Computed values

| Compound | Space group | System | Theory | Remark | Principal ²⁹Si hyperfine value (smallest in size) [MHz] | Principal ²⁹Si hyperfine value (middle in size) [MHz] | Principal ²⁹Si hyperfine value (largest in size) [MHz] |
|---|---|---|---|---|---|---|---|
| beta-Si3N4 | - | C at an interstitial site, charge +1, spin 1/2, about C1 symmetry, nucleus: Si with 4 N at 1.70 to 1.74 Å, 2.42 Å from the atom with the most spin | HSE06 | the isotropic part lacks core polarization | -59.0 | -59.2 | -70.0 |
| 4H-SiC | - | complex formed by a vacancy on the C sublattice and substitutional As on the Si site, 4H polytype, charge +2, spin 1/2, on the hexagonal site of C and the hexagonal site of Si, about C3v symmetry, nucleus: Si with 4 C at 1.87 to 1.90 Å, 3.15 Å from the atom with the most spin, mean of 3 alike | HSE06 | the isotropic part lacks core polarization | -8.67 | -8.99 | -14.6 |
| diamond cubic Si | Fd-3m | substitutional Au atom, charge +1, spin 1, about Cs symmetry, nucleus: Si with 3 Si at 2.34 to 2.35 Å and 1 Au at 2.44 Å, 2.44 Å from the atom with the most spin | HSE06 | the ground state is unsure; the isotropic part lacks core polarization | -25.5 | -26.9 | -77.6 |
| α-quartz SiO2 | P3221 | N on O's site next to interstitial H, charge +1, spin 1/2, about C1 symmetry, nucleus: Si with 3 O at 1.58 to 1.59 Å and 1 N at 1.80 Å, 1.8 Å from the atom with the most spin, mean of 2 alike | HSE06 | the isotropic part lacks core polarization | 29.6 | 30.0 | 30.9 |
| zinc-blende SiGe | F-43m | interstitial Fe, an ordered alloy, charge +1, spin 3/2, about C3v symmetry, nucleus: Si with 4 Ge at 2.40 Å, 4.58 Å from the atom with the most spin, mean of 6 alike | HSE06 | the isotropic part lacks core polarization | -1.29 | -1.44 | -2.20 |
| sinoite (Si2N2O) | - | complex formed by substitutional C on the N site and substitutional C on the N site, charge +1, spin 1/2, about C1 symmetry, nucleus: Si with 1 O at 1.62 Å, 2 N at 1.71 to 1.72 Å and 1 C at 1.83 Å, 1.83 Å from the atom with the most spin | HSE06 | this charge is never the stable one; the isotropic part lacks core polarization | 24.6 | 27.1 | 29.0 |
| HfSiO4 | I41/amd | F on O's site, charge 0, spin 1/2, about Cs symmetry, nucleus: Si with 3 O at 1.61 to 1.62 Å and 1 Si at 2.66 Å, with the most spin | HSE06 | this charge is never the stable one; the isotropic part lacks core polarization | -752 | -753 | -900 |